AMSET without the carriers' screening of phonons (r2SCAN's bands fitted to HSE06's, with spin-orbit coupling) predicts that Ca2 P2 Se6 (P21/c, monoclinic) (temperature: 300, bands: hse06, carriers: electrons, doping: 19) has an electron mobility at room temperature (AMSET) of 6 cm²/(V s), an AMSET electron mobility along the second-best axis at room temperature of 4 cm²/(V s), a Fröhlich scattering fraction for electrons in the impurity-free crystal at room temperature of 98 %, a 1/τ_POP (electrons, pure crystal, 300 K) of 190.9 per ps, an electron drift mobility μ computed using AMSET at a carrier density of 10¹⁹ cm⁻³ and 300 K of 5 cm²/(V s) and an electrical conductivity at an electron concentration of 10¹⁹ cm⁻³ and 300 K (AMSET) of 8 S/cm.
AMSET, without screening, in r2SCAN with spin-orbit coupling predicts that Ag2 Hg1 S1 Se3 Si1 (Cm, monoclinic) (temperature: 300, carriers: electrons, doping: 19) has an electron mobility at room temperature (AMSET) of 228 cm²/(V s), an n-type Seebeck coefficient S (10¹⁹ cm⁻³, 300 K, AMSET) of -87 μV K⁻¹ and an AMSET power factor at room temperature and optimal electron doping of 2.0 μW/(cm K²).
AMSET without the carriers' screening of phonons (r2SCAN's bands fitted to HSE06's, without spin-orbit coupling) gives Os1 Sb1 Te1 (P21/c, monoclinic) (temperature: 300, bands: hse06, carriers: electrons, doping: 19) an electron mobility at room temperature (AMSET) of 19 cm²/(V s), an AMSET electron mobility along the second-best axis at room temperature of 13 cm²/(V s), a Fröhlich scattering fraction for electrons in the impurity-free crystal at room temperature of 82 %, a 1/τ_POP (electrons, pure crystal, 300 K) of 45.5 per ps, an electron drift mobility μ computed using AMSET at a carrier density of 10¹⁹ cm⁻³ and 300 K of 15 cm²/(V s) and an electrical conductivity at an electron concentration of 10¹⁹ cm⁻³ and 300 K (AMSET) of 24 S/cm.
AMSET without the carriers' screening of phonons (r2SCAN's bands fitted to HSE06's, with spin-orbit coupling) predicts that La2 Pb1 Te4 (C2/m, monoclinic) has an electron mobility at room temperature (AMSET) of 34 cm²/(V s), an AMSET power factor at room temperature and optimal electron doping of 3.9 μW/(cm K²), an n-type Seebeck coefficient S (10¹⁹ cm⁻³, 300 K, AMSET) of -240 μV K⁻¹, a maximum n-type thermoelectric figure of merit at room temperature for an assumed κ_L of 0.10, an AMSET electron mobility along the second-best axis at room temperature of 48 cm²/(V s) and a 1/τ_POP (electrons, pure crystal, 300 K) of 125.1 per ps.
AMSET without the carriers' screening of phonons (r2SCAN's bands fitted to HSE06's, with spin-orbit coupling) gives As1 Cd2 Ge2 P3 (C2, monoclinic) an electron mobility at room temperature (AMSET) of 2701 cm²/(V s), an AMSET power factor at room temperature and optimal electron doping of 8.2 μW/(cm K²), an n-type Seebeck coefficient S (10¹⁹ cm⁻³, 300 K, AMSET) of -72 μV K⁻¹, a maximum n-type thermoelectric figure of merit at room temperature for an assumed κ_L of 0.21, an AMSET electron mobility along the second-best axis at room temperature of 2546 cm²/(V s) and a 1/τ_POP (electrons, pure crystal, 300 K) of 6.0 per ps.
AMSET without the carriers' screening of phonons (r2SCAN's bands fitted to HSE06's, with spin-orbit coupling) predicts that Cd4 S3 Te1 (I-42m, tetragonal) (temperature: 300, bands: hse06, carriers: electrons, doping: 19) has an electron mobility at room temperature (AMSET) of 315 cm²/(V s), an AMSET electron mobility along the second-best axis at room temperature of 298 cm²/(V s), a Fröhlich scattering fraction for electrons in the impurity-free crystal at room temperature of 93 %, a 1/τ_POP (electrons, pure crystal, 300 K) of 33.3 per ps, an electron drift mobility μ computed using AMSET at a carrier density of 10¹⁹ cm⁻³ and 300 K of 159 cm²/(V s) and an electrical conductivity at an electron concentration of 10¹⁹ cm⁻³ and 300 K (AMSET) of 255 S/cm.
AMSET (r2SCAN's bands fitted to HSE06's, without spin-orbit coupling) gives Mg2 O3 Zn1 (P-3m1, trigonal) (temperature: 300, bands: hse06, carriers: electrons, doping: 19) an electron mobility at room temperature (AMSET) of 157 cm²/(V s), an AMSET electron mobility along the second-best axis at room temperature of 160 cm²/(V s), a Fröhlich scattering fraction for electrons in the impurity-free crystal at room temperature of 97 %, a 1/τ_POP (electrons, pure crystal, 300 K) of 31.8 per ps, an electron drift mobility μ computed using AMSET at a carrier density of 10¹⁹ cm⁻³ and 300 K of 127 cm²/(V s) and an electrical conductivity at an electron concentration of 10¹⁹ cm⁻³ and 300 K (AMSET) of 203 S/cm.
AMSET without the carriers' screening of phonons (r2SCAN's bands fitted to HSE06's, with spin-orbit coupling) gives Pb1 Sc2 Te4 (C2/m, monoclinic) an electron mobility at room temperature (AMSET) of 76 cm²/(V s), an AMSET power factor at room temperature and optimal electron doping of 11.5 μW/(cm K²), an n-type Seebeck coefficient S (10¹⁹ cm⁻³, 300 K, AMSET) of -256 μV K⁻¹, a maximum n-type thermoelectric figure of merit at room temperature for an assumed κ_L of 0.23, an AMSET electron mobility along the second-best axis at room temperature of 61 cm²/(V s) and a 1/τ_POP (electrons, pure crystal, 300 K) of 71.6 per ps.
AMSET without the carriers' screening of phonons (r2SCAN's bands fitted to HSE06's, with spin-orbit coupling) gives As4 Be1 Sn2 Zn1 (I-4, tetragonal) (temperature: 300, bands: hse06, carriers: electrons, doping: 19) an electron mobility at room temperature (AMSET) of 2201 cm²/(V s), an AMSET electron mobility along the second-best axis at room temperature of 2375 cm²/(V s), a Fröhlich scattering fraction for electrons in the impurity-free crystal at room temperature of 93 %, a 1/τ_POP (electrons, pure crystal, 300 K) of 5.7 per ps, an electron drift mobility μ computed using AMSET at a carrier density of 10¹⁹ cm⁻³ and 300 K of 536 cm²/(V s) and an electrical conductivity at an electron concentration of 10¹⁹ cm⁻³ and 300 K (AMSET) of 858 S/cm.
AMSET without the carriers' screening of phonons (r2SCAN's bands fitted to HSE06's, without spin-orbit coupling) gives ZnBeO2 (I-42d) (temperature: 300, bands: hse06, carriers: electrons, doping: 18) an electron mobility at room temperature (AMSET) of 171 cm²/(V s), an AMSET electron mobility along the second-best axis at room temperature of 170 cm²/(V s), a Fröhlich scattering fraction for electrons in the impurity-free crystal at room temperature of 87 %, a 1/τ_POP (electrons, pure crystal, 300 K) of 22.5 per ps, an electron mobility at n = 10¹⁸ cm⁻³ and 300 K (AMSET) of 105 cm²/(V s) and a σ (AMSET, n-type, 10¹⁸ cm⁻³, 300 K) of 17 S/cm.
AMSET without the carriers' screening of phonons (r2SCAN's bands fitted to HSE06's, with spin-orbit coupling) predicts that CdGaSbTe (Pmn21) (temperature: 300, bands: hse06, carriers: electrons, doping: 19) has an electron mobility at room temperature (AMSET) of 2565 cm²/(V s), an AMSET electron mobility along the second-best axis at room temperature of 2436 cm²/(V s), a Fröhlich scattering fraction for electrons in the impurity-free crystal at room temperature of 96 %, a 1/τ_POP (electrons, pure crystal, 300 K) of 9.3 per ps, an electron drift mobility μ computed using AMSET at a carrier density of 10¹⁹ cm⁻³ and 300 K of 841 cm²/(V s) and an electrical conductivity at an electron concentration of 10¹⁹ cm⁻³ and 300 K (AMSET) of 1347 S/cm.
AMSET in r2SCAN with spin-orbit coupling gives O2 Sr1 Zn1 (Pnma, orthorhombic) (temperature: 300, carriers: electrons, doping: 19) an electron mobility at room temperature (AMSET) of 93 cm²/(V s), an n-type Seebeck coefficient S (10¹⁹ cm⁻³, 300 K, AMSET) of -139 μV K⁻¹ and an AMSET power factor at room temperature and optimal electron doping of 3.3 μW/(cm K²).